DFT results

Task: estimate the SevenNet-l3i5 (machine-learned potential) result for NiCo2Rh (P4mm, No. 99).
Answer: elastic constant C44 123.6 GPa, Poisson's ratio (Hill average) 0.338, longitudinal speed of sound in a polycrystal 5.777 km/s, transverse speed of sound in a polycrystal 2.860 km/s and elastic Debye temperature 419.4 K

Task: estimate the HSE06 result for Mg2ZrPb (P4/mmm).
Answer: calculated band gap 0.00 eV

Task: estimate the r2SCAN result for a neutral Ni-on-Pt antisite defect (site 2 of 4) in Ni3Pt4TiSi8 (Pm, No. 6) (simulation box of 32 atoms).
Answer: density of states within about 0.4 eV of the Fermi level 0.390 states/eV per atom

Q: What does r2SCAN give for the (101) surface of Ta3B2 (P4/mbm) (7.2 Å film)?
A: The work function is 3.84 eV.

Task: estimate the PBEsol+DMFT result for Al2InNi4Y (C2/m, No. 12).
Answer: largest lasting moment of a d shell in the paramagnet 0.057 μB, largest instantaneous moment of a d shell 0.963 μB and mass enhancement of the quasiparticles 1.176

Q: What does HSE06 give for a neutral P-on-As antisite defect in ordered Ga0.5Al0.5P0.75As0.25 (C2, No. 5) (32-atom host supercell, chemical potentials taken from the elemental phases) (remark: doubtful: it includes the strain energy of another functional's geometry)?
A: The formation energy is -0.19 eV.

Task: estimate the HSEsol result for the (100) surface plane of CuMgCa (Pbcm, No. 57) (5.7 Å thick layer).
Answer: calculated band gap 0.00 eV

Task: estimate the LDA result for Mo3V8Hf (P3m1, No. 156).
Answer: density of states within about 0.4 eV of the Fermi level 0.887 states/eV per atom

Task: estimate the PBEsol result for the (11-20) surface plane of PrKTe2 (R-3m, No. 166) (4.6 Å thick layer).
Answer: surface energy 0.44 J/m²

Task: estimate the SOGGA result for AuNa5Cl4 (C2/m, No. 12).
Answer: formation energy -1.38 eV per atom

Q: What does PBEsol give for a neutral missing Fe atom (site 6 of 6) in GaFe14Mn (Cmmm, No. 65) (32-atom host supercell, chemical potentials taken from the elemental phases)?
A: The formation energy is 2.06 eV.

Task: estimate the LDA result for Cl-site Te in InNa3Cl6 (R-3, No. 148) (substitution level 1/18) (remark: doubtful: it includes the strain energy of another functional's geometry).
Answer: substitution energy 3.58 eV

Task: estimate the LDA result for RhCoMg2Si (Pmc21, No. 26) (remark: doubtful: it includes the strain energy of another functional's geometry).
Answer: formation energy -0.47 eV per atom

Task: estimate the PBEsol result for Ge-site Al (site 9 of 11) in SnGe11 (P1, No. 1) (substitution level 1/33).
Answer: substitution energy 0.19 eV

Task: estimate the revTPSS result for a neutral missing Se atom in La3PSe2 (P-3m1, No. 164) (simulation box of 24 atoms).
Answer: density of states within about 0.4 eV of the Fermi level 0.563 states/eV per atom

Task: estimate the PET-OMAD-S (machine-learned potential) result for In5NAs3Sb (Cm, No. 8).
Answer: shear modulus (Hill average) 24.56 GPa, Young's modulus (Hill average) 64.50 GPa, highest zone-centre vibration of the computed cell 484.5 cm⁻¹, Poisson's ratio (Hill average) 0.313, Vickers hardness (empirical estimate) 3.708 GPa and longitudinal speed of sound in a polycrystal 3.905 km/s